a-Al2O3 slab with 7.2 surface OH per nm², MoF6 adsorbed on a full inhibitor layer of ethanol (bound by EtOH + OH* → C2H5O* + H2O; 5.4 per nm²), supercell area of 1.11 nm² by transition-state theory on optB88-vdW//r²SCAN+rVV10 (remark: not checked against measurements; one patch of a glass that a learned potential made; the adsorbed precursor has a lower state, perhaps behind a barrier; the slab has a lower form; with estimated vibrations) -> log10 of the first-order rate constant for molecular desorption in s⁻¹ at 250 °C 13.0